First-principles data

[PET-OMat-S (machine-learned potential)] GaCo2Fe (space group P4/mmm): GH = 81.82 GPa, Young's modulus E in the Hill approximation = 212.9 GPa, C11 = 311.6 GPa, C12 = 76.99 GPa, C13 = 148.8 GPa, C33 = 232.1 GPa
[PET-OMat-S (machine-learned potential)] AgAl5 (space group Pmma): GH = 22.11 GPa, Young's modulus E in the Hill approximation = 60.40 GPa, ν (Hill average) = 0.366, longitudinal sound speed in the polycrystalline material = 5.144 km s⁻¹, speed of sound (shear waves, polycrystal) = 2.366 km s⁻¹, elastic-constant Debye temperature TD = 308.6 K
[PET-OMat-S (machine-learned potential)] Au2Ta (space group Immm): GH = 50.15 GPa, Young's modulus E in the Hill approximation = 138.1 GPa, ν (Hill average) = 0.377, longitudinal sound speed in the polycrystalline material = 3.736 km s⁻¹, speed of sound (shear waves, polycrystal) = 1.659 km s⁻¹, elastic-constant Debye temperature TD = 214.8 K
[GAM] Sr2Au2PAs (space group P-6m2): GH = 28.72 GPa, Young's modulus E in the Hill approximation = 72.24 GPa, C11 = 112.6 GPa, C12 = 44.89 GPa, C13 = 18.63 GPa, C33 = 75.31 GPa